Computed values

Within r²SCAN, Pd2Si [P-62m] (Fe2P-type structure, in shear on (01-10) along [0001], other stresses relaxed) is found to have a G (small strain) of 104 GPa.